(010)-oriented Sn$_{2}$ZnNa$_{6}$ surface (C2/m), 10.9-Å-thick slab | LDA (remark: doubtful: it includes the strain energy of another functional's geometry) | surface energy 0.4 J/m²